First-principles data

| Compound | Symmetry | Case | Functional | Remark | Result |
|---|---|---|---|---|---|
| Cu2O | Pn-3m | interstitial Cr | r2SCAN | a lower state may be missing; the guest may have taken a host atom's site | no. of unpaired e⁻ (charge +2) 4; no. of unpaired e⁻ (charge +1) 5; μ_Cr in the PAW sphere at defect charge state q = +2 3.30 Bohr magnetons; μ_Cr in the PAW sphere at defect charge state q = +1 3.35 Bohr magnetons |
| the gas-phase dissociative ionization e⁻ + MoO2(acac) → MoO2⁺ + acac + 2 e⁻ | - | acac: acetylacetonato | PBE0-D3(BJ)//ωB97X-D3(BJ) | not checked against measurements | thermochemical onset at 0 K 13.85 eV |
| removal of CO from gaseous Fe(CO)(NO)2 to leave Fe(NO)2 | - | - | PBE0-D3(BJ)//ωB97X-D3(BJ) | not checked against measurements | D_0 1.14 eV |
| 4H-SiC | P63mc | Ag on Si's site, 4H polytype, hexagonal (h) Si site, neutral, 3 unpaired electrons, 1e20 defects/cm³ | PBEsol (partly with r2SCAN force constants) + T-matrix and Boltzmann transport | the same calculation in r2SCAN missed its lab check; leaves out scattering by the defect's spin or reorientation; from a small supercell, whose images affect the defect strongly | average phonon-defect scattering rate at 2 THz 1.8 ns⁻¹; average phonon-defect scattering rate at 3 THz 51 ns⁻¹; average phonon-defect scattering rate at 4 THz 450 ns⁻¹; average phonon-defect scattering rate at 6 THz 52 ns⁻¹; average phonon-defect scattering rate at 8 THz 84 ns⁻¹; average phonon-defect scattering rate at 12 THz 100 ns⁻¹ |
| clean TiN (100) facet | - | reaction Zr(NMe2)4 → C8H23N4Zr* + H* (by C-H scission, on the surface's metal atoms; Zr(NMe2)4 = tetrakis(dimethylamido)zirconium) at a full inhibitor layer of butanethiol (bound by BuSH → C4H9S* + ½ H2; 5.6 per nm²), at a gas pressure of 10 Pa, in a 1.78 nm² simulation cell | transition-state theory on rev-vdW-DF2//r2SCAN+rVV10 | not checked against measurements; from a constrained structure, not a true saddle; the final products' energy is unknown; the inhibitors move aside, over an unknown barrier; the reference layer relaxed to a lower form; with estimated vibrations | log10 of the site-normalised net rate (s⁻¹) at 150 °C, parallel reactions not considered -62.7; log10 of the site-normalised net rate (s⁻¹) at 250 °C, parallel reactions not considered -52.2; log10 of the site-normalised net rate (s⁻¹) at 350 °C, parallel reactions not considered -45.0 |
| amorphous In-Zn-O with In:Zn = 2:1 | - | O atom (neighbours In at 2.11 Å (which has 6 O), In at 2.20 Å (6 O), In at 2.22 Å (6 O), In at 2.58 Å (4 O); 2.79 Å from the defect) at an O vacancy holding one H (charge +1; as H on metal; the missing O was bonded to 3 In; nearest metals In at 2.0 Å, In at 2.1 Å, In at 2.8 Å, In at 3.3 Å and In at 3.7 Å) | r2SCAN ΔSCF | not checked against measurements; a learned potential made the glass; without the cell's charged background, about 0.2 eV higher per unit of positive charge | O 1s XPS binding energy shift vs. the mean over O atoms in the defect-free film 0.02 eV |
| cubic ZnTe | - | S(Te) | r2SCAN+rVV10 with HSE06 band edges | - | only thermodynamically stable charge state 0.00 e |
| one boron atom incorporated on the nickel sublattice of NiSi2 at 0.7 Å below the silicon-terminated (111) face | - | - | BEEF-vdW on rescaled rev-vdW-DF2 geometries | the same calculation in rev-vdW-DF2 missed its lab check on pure metals | B-for-Ni substitutional energy with μ(B) = E(BH3, gas) − (3/2)E(H2, gas) and μ(Ni) = E(FM bulk Ni) per atom 1.76 eV; segregation energy ΔE_seg referenced to a like site 3.8 Å beneath the surface (negative values favour this site) -0.43 eV |
| gas-phase dissociative ionization e⁻ + TiMeCl3 → TiCl3⁺ + CH3 + 2 e⁻ | - | - | r2SCAN-D4//ωB97X-D3(BJ) | not checked against measurements | thermochemical onset at 0 K 10.96 eV |
| an adlayer of CHC on Al/Ir-terminated IrAl(110) | - | 1.02 nm² cell | r2SCAN+rVV10//rev-vdW-DF2 | not checked against measurements | average formation energy per adsorbate at a coverage of 1.0 nm⁻², relative to gas-phase CH4 and H2 3.02 eV; average formation energy per adsorbate at a coverage of 2.0 nm⁻², relative to gas-phase CH4 and H2 3.09 eV; average formation energy per adsorbate at a coverage of 2.9 nm⁻², relative to gas-phase CH4 and H2 3.14 eV; average formation energy per adsorbate at a coverage of 3.9 nm⁻², relative to gas-phase CH4 and H2 3.23 eV; average formation energy per adsorbate at a coverage of 4.9 nm⁻², relative to gas-phase CH4 and H2 3.32 eV; average formation energy per adsorbate at a coverage of 5.9 nm⁻², relative to gas-phase CH4 and H2 3.38 eV |
| α-cristobalite SiO2(101) with 4.9 single silanols per nm² | - | C atom (in C5H14InO; bonded to 3 H and In; one of 2 alike) of reacted InMe2(OiPr) (turned into C5H14InO (with H from the slab, on O)), coverage 0.61 per nm² | PBEsol ΔSCF on r2SCAN+rVV10 geometries | not checked against measurements; other products may be lower | core-level C 1s binding-energy shift (relative to C bonded to 3 H and In in gaseous InMe2(OiPr)) -0.36 eV |
| aqueous reaction CH3COOH + Si(OH)3(OB(OH)2) → B(OH)2(OC(O)(CH3)) + Si(OH)4 | - | undissociated species, c = 1 mol/L, pure H2O as implicit solvent only | ωB97M-V/C-PCM//B3LYP-D4 | checked against only a few measurements | reaction free energy at 25 °C 19.8 kJ/mol |
| reaction TaI5(g) + 13/12 Si3H8(g) → TaSi2(s) + 5/4 SiI4(g) + 13/3 H2(g) | - | - | optB88-vdW//rev-vdW-DF2 | this method missed its lab check, putting depositions too far uphill | ΔE_elec of reaction -1.31 eV; ΔrG at 200 °C, pi = 1 bar for every gas -3.04 eV; ΔrG at 300 °C, pi = 1 bar for every gas -3.36 eV; ΔrG at 400 °C, pi = 1 bar for every gas -3.68 eV |
| reaction NiCp(NO)* → Ni(NO)* + (Cp)* on Al/Ni-terminated NiAl(110) | - | - | r2SCAN+rVV10//rev-vdW-DF2 | the same calculation in rev-vdW-DF2 missed its lab check | forward activation barrier from the adsorbed reactant 1.82 eV; transition-state energy referenced to the vapour-phase reactant -0.69 eV |
| elementary step CHCCHCHCCH* + * → CHCCHCHC* + CH* on W(110) | - | - | harmonic transition-state theory on optB88-vdW//rev-vdW-DF2 | the same calculation in rev-vdW-DF2 missed its lab check on barriers | decadic logarithm of the forward rate coefficient in s⁻¹ at 200 °C 2.4; decadic logarithm of the forward rate coefficient in s⁻¹ at 300 °C 4.3; decadic logarithm of the forward rate coefficient in s⁻¹ at 400 °C 5.7; log10 of the site-normalized backward rate constant in s⁻¹ at unit coverages, 300 °C 3.3; log10 of the reactive uptake coefficient per gas-surface collision at T = 300 °C 0.0 |
| disordered RuO2 layer on Ru(0001), with 3.8 OH per nm² (a model of ruthenium's native oxide) | - | reaction O-H* + SiMe2(NMe2)2 → O-SiMe2(NMe2)* + HNMe2 (SiMe2(NMe2)2 = bis(dimethylamino)dimethylsilane), 1.57 nm² cell | rev-vdW-DF2//r2SCAN+rVV10 | r2SCAN+rVV10 missed its lab check on barriers; a higher saddle may lie on the way; its electronic state is in doubt; one patch of a glass that a learned potential made | apparent barrier (transition state vs. separated reactants) -0.72 eV |
| intermediate in the aqueous cleavage of the Si-H bond of SiH(SiH3)2-H (a cluster model of silicon) by H2F3⁻ | - | 3 further explicit waters, etchant at 1 mol/L, associative path; at this point: adduct | ωB97M-V/SMD//B3LYP-D4 | - | Wiberg index of the scissile Si–H bond to the leaving group 0.91; intrinsic atomic orbital partial charge on the central silicon atom 0.47 e; IAO partial charge of the leaving hydrogen atom -0.17 e; Wiberg bond index of the newly formed Si–F bond 0.25 |
| amorphous Si3N4 with 4.3×10¹⁴ cm⁻² NH2 and 4.3×10¹⁴ cm⁻² NH | - | reaction imidazole → N2C3H3* + H* (by N-H scission, opening one of the surface's Si-N bonds), at a gas pressure of 10 Pa, in a 1.16 nm² simulation cell | transition-state theory on r2SCAN+rVV10 | this method missed its lab check on sticking probabilities; its edge-sharing tetrahedra may be unusually reactive; one patch of a glass that a learned potential made; the slab has a lower form | Arrhenius Ea of the reaction from the adsorbed state at 250 °C 0.98 eV; log10 of the prefactor of the reaction from the adsorbed state in s⁻¹ at 250 °C 12.5; log10 of the first-order rate constant for reaction of the adsorbed species, in s⁻¹, at 250 °C 3.1; common logarithm of the rate coefficient for the reverse process (per second) at 250 °C 4.7; log10(forward TOF / s⁻¹) at 250 °C, without the back reaction -1.4 |
| atomic P on the Ir(111) surface | - | 1.7 P atoms/nm², most stable site | rev-vdW-DF2 | - | P height above the topmost atoms of the clean surface 1.69 Å; P–Ir nearest-neighbour distance 2.31 Å; q_Bader(P) 0.28 e |
| NO on the Si-terminated C49-TiSi2(021) surface (a < c < b) | - | - | RPBE//rev-vdW-DF2 | the same calculation in rev-vdW-DF2 missed its lab check; the surface itself rearranges | adsorption energy, with more negative values meaning stronger binding -1.73 eV; formation energy taking NH3(g), H2O(g) and H2(g) as reference states 2.36 eV |
| 3-layer stack of MoSi2N4 in AbBcBbA BcCaCcB CbBaBbC stacking | - | site letters run upward through the stack, cations lowercase and anions uppercase | HSE06-D3(BJ) on r2SCAN+rVV10 geometries | not checked against measurements | electrostatic potential difference (vacuum above minus vacuum below) 126.6 mV; out-of-plane 2D polarization (positive upward) 1.121 pC/m |
| amorphous HfO2 with 6.7 F/nm² | - | reaction Hf(CO)2* + 4 F* → Hf vacancy + HfF4(CO)2(g) at a top Hf atom (originally bonded to 5 F and 1 O), periodic surface cell, 1.19 nm² in area | ωB97M-V//r2SCAN+rVV10 | not checked against measurements; a state may be metastable; one patch of a glass that a learned potential made; the surface is metastable, as it has a lower form | E_des(etch product) 4.00 eV |
| bare Cu(111) | - | reaction triazole → C2H2N3* + H* (by C-H scission; triazole = 1,2,4-triazole), 0.88 nm² cell | r2SCAN+rVV10 | - | dTS(C–H) of the bond cleaved in the reaction 1.47 Å; lower limit on the imaginary-mode wavenumber at the TS 1068 1/cm |
| water attack facilitated by H3PO4(aq) on the SiN_x model cluster Si(NHSiH3)(NH2)2-NH2 with rupture of the Si–N bond | - | 1 M etchant, 3 more waters treated explicitly, associative channel, distinct from the lowest-lying path found | ωB97M-V/C-PCM//B3LYP-D4 | this method missed its lab check; ωB97M-V's Si-N barriers are far below those from measured etch rates | Gibbs energy of activation at 25 °C taken as the largest increase from the reactants or any preceding minimum 41.3 kJ/mol |
| interstitial H in non-crystalline InGaZnO4 | - | realization no. 1 of the 168-atom cell, electron chemical potential at the CBM, atomic reference ½H2 | r2SCAN | a learned potential made the glass; not checked against measurements | site-minimum formation energy, charge +1 -1.17 eV; ΔEf(q = -1) at the lowest-energy site, with q = -1 limited to the hydride 0.71 eV |
| amorphous InGaZnO_x (In/Ga/Zn molar ratio 2/2/1) | - | Ga atom (bonded to 5 O at 1.86 to 2.11 Å), undefected host, quenched structure no. 3 | r2SCAN | such values missed their lab check; a learned potential made the glass | ⁷¹Ga quadrupolar coupling constant C_Q 19.1 MHz; electric-field-gradient (EFG) asymmetry η 0.42 |
| SiH2Cl2 on the fluorinated rutile TiO2(110) surface carrying 5.2 terminal and 5.2 bridging F atoms per nm² | - | molecular adsorption, coverage 0.87 nm⁻² | ωB97M-V//r2SCAN+rVV10 | not checked against measurements; depends on the slab's thickness; the surface is metastable, as it has a lower form; at best metastable, as a reacted form is lower in r2SCAN+rVV10 | Ead (negative values indicate attraction to the surface) -0.36 eV |
| corundum (Al2O3) | - | Ga(Al), charge state -2, off-center Ga, phonon-carrier scattering neglected, directionally averaged | r2SCAN + T-matrix and Boltzmann transport | this method missed its lab check on dopants that give free carriers; the defect's scattering is probably a little low; may not be converged in the phonon mesh | kL (300 K, defect conc. 1e17 cm⁻³) 39.5 W m⁻¹ K⁻¹; lattice thermal conductivity at 300 K for a defect concentration of 1 × 10¹⁸ cm⁻³ 39.2 W m⁻¹ K⁻¹; κ_lat(300 K) at a defect concentration of 1×10¹⁹ cm⁻³ 36.9 W m⁻¹ K⁻¹; lattice thermal conductivity at 300 K for a defect concentration of 1 × 10²⁰ cm⁻³ 26.7 W m⁻¹ K⁻¹; lattice thermal conductivity at 300 K for a defect concentration of 1 × 10²¹ cm⁻³ 12.5 W m⁻¹ K⁻¹ |
| Hf0.5Zr0.5O2:Ga (Pca2₁, 6.25% cation-site substitution, 1.56% of O sites vacant for charge balance) | - | (001) film with εxx = εyy = -1% in the film plane, one quasirandom Hf15Zr15Ga2O63 supercell, monodomain, index 1 for the long axis, index 3 for the polarization direction relative to fluorite | PBEsol | not checked against measurements | elastic constant C44 71 GPa; elastic constant C55 71 GPa; elastic constant C66 112 GPa |
| amorphous InGaZnO_x (In/Ga/Zn molar ratio 1/3/6) | - | O atom (neighbours Zn at 1.83 Å (which has 2 O), Zn at 1.92 Å (4 O), Zn at 2.00 Å (4 O), Zn at 2.48 Å (4 O); 4.19 Å from the defect) at an O vacancy holding one H (charge 0; as H on metal; the missing O was bonded to 2 Ga and 1 Zn; nearest metals Ga at 1.8 Å, Zn at 2.0 Å, Ga at 2.4 Å, Zn at 2.5 Å and Zn at 3.1 Å) | r2SCAN | a learned potential made the glass; it may ionize in a larger cell; this form is never the stable one in HSE06 | integrated s spin density within the atom's PAW sphere 0.006 electrons; np↑ − np↓ within the atomic PAW sphere 0.054 electrons |
| gas-phase dissociative electron attachment e⁻ + PHEt → PH⁻ + C2H5 | - | - | B2GP-PLYP-D3(BJ)//ωB97X-D3(BJ) | not checked against measurements | thermochemical onset at 0 K 1.79 eV |
| perovskite polymorph of BaTiO3 | - | (001) film, -3% epitaxial strain, P4mm phase, pseudocubic a ≤ b, monodomain, at constant strain and T = 0 K | LDA | the same calculation in r2SCAN+rVV10 missed its lab check; the cell is polar, so this may be a frozen ferroelectric's response; r2SCAN+rVV10 missed a lab check of how strain shifts anatase's soft mode | out-of-plane induced polarization at 1 MV/cm (softer sense) 1.86 μC/cm2; stored energy density U (E = 1 MV/cm, out of plane, softer polarity) 0.92 J/cm³ |